formula; space group; system; method; result
ordered Hg0.25Cd0.75Te (001) surface; P-4m2, No. 115; terminated by a half-occupied layer of Hg, with Te beneath; r2SCAN+rVV10; shift of the outer Hg atoms toward the vacuum, relative to the slab midplane -1.43 Å
AgCuZn2 (001) surface; P4/mmm, No. 123; terminated by a half-occupied layer of Ag, with Zn beneath; r2SCAN; shift of the outer Ag atoms toward the vacuum, relative to the slab midplane -0.32 Å
AgCaYZn (110) surface; P4mm, No. 99; AgCaYZn-terminated, with AgCaYZn beneath; r2SCAN; "shift of the outer Ca atoms toward the vacuum, relative to the slab midplane 0.12 Å; shift of the outer Y atoms toward the vacuum, relative to the slab midplane -0.03 Å; shift of the outer Ag atoms toward the vacuum, relative to the slab midplane -0.24 Å; shift of the outer Zn atoms toward the vacuum, relative to the slab midplane -0.14 Å"
NaCl-type LaSb (100) surface; -; LaSb-terminated, with LaSb beneath; r2SCAN+rVV10; "shift of the outer La atoms toward the vacuum, relative to the slab midplane -0.09 Å; shift of the outer Sb atoms toward the vacuum, relative to the slab midplane 0.03 Å"